Calculated properties

crystal  case  theory  remark  axial hyperfine parameter b for platinum-195 (defined by A∥ = a + 2b) [MHz]
silicon  indium–platinum complex (In_Si–Pt_Si), charge 0, spin 1/2, about Cs symmetry, nucleus: Pt with 3 Si at 2.32 to 2.34 Å and 1 In at 2.63 Å, part of the defect, 2.34 Å from the atom with the most spin  r2SCAN on HSE06 geometries  transition-metal guests' couplings missed their lab check; the orbital term is left out, and may be large; in a test radical the isotropic part was over 25% off the all-electron value  242